Computed values

r²SCAN run on RhCrSbO6 [P42nm], Mössbauer signal from 121Sb nuclei finished: isomer shift at Sb nuclei (InSb standard) = 7.39 mm/s, quadrupole coupling eQV_zz at the Sb site = -2.64 mm/s, electric field gradient (EFG) Vzz at antimony nuclei = 6.03 ×10²¹ V/m², EFG asymmetry (Sb) = 0.41
r2SCAN+rVV10 run on Bi2Sc4SbTe [P2/m], Mössbauer signal from 121Sb nuclei finished: isomer shift at Sb nuclei (InSb standard) = 1.50 mm/s, quadrupole coupling eQV_zz at the Sb site = -0.26 mm/s, electric field gradient (EFG) Vzz at antimony nuclei = 0.60 ×10²¹ V/m², EFG asymmetry (Sb) = 0.77